{"compound": "SrAu2GeSe4", "space_group": "I222", "method": "r2SCAN", "energy of formation [eV per atom]": -0.7}
{"compound": "BaCeO6SrZr (11-2)", "space_group": "P-1", "method": "r2SCAN", "surface energy [J/m²]": 1.1}